DFT results

Task: estimate the r2SCAN result for the fcc Rh Σ9 (221)[1-10] symmetrical tilt grain boundary containing Cl (1.15 solute atoms per nm²) (remark: this method missed its lab check).
Answer: segregation energy from its most stable site in bulk Rh (negative if bound) (most stable site) -1.24 eV

Task: estimate the r2SCAN with semicore states result for an O atom (bonded to 4 In at 2.11 to 2.21 Å) (the lower in coupling of 2 such) in In2O3 in the amorphous phase (defect-free, quenched sample 2) (remark: such values missed their lab check; a learned potential made the glass; the sign means little, as η is near 1).
Answer: quadrupole coupling C_Q of ¹⁷O 1.28 MHz

Task: estimate the r2SCAN result for an In atom (bonded to 5 O at 1.99 to 2.41 Å) in InGaZnO4 (amorphous, low density, 4.75 g/cm³) (defect-free, quenched sample 2) (remark: such values missed their lab check, which had only other elements; a learned potential made the glass).
Answer: quadrupole coupling C_Q of ¹¹⁵In -324 MHz and field-gradient asymmetry η 0.39

Task: estimate the optB88-vdW//r2SCAN+rVV10 result for the reaction O-[C3H9Si]* + MoCp2H2 → O-MoH(C5H5)2* + [C3H9Si]H (MoCp2H2 = bis(cyclopentadienyl)dihydridomolybdenum) at a full inhibitor layer of (dimethylamino)trimethylsilane (bound by SiMe3(NMe2) + H* → SiC3H9* + C2H7N; 2.8 per nm²) on amorphous SiO2 with 4.1 OH per nm² (1.45 nm² cell) (remark: not checked against measurements; a spectator ligand has slipped on or left its metal; one patch of a glass that a learned potential made; the slab has a lower form).
Answer: transition-state energy (relative to the separated reactants) 2.72 eV and activation barrier (from the adsorbed state) 3.52 eV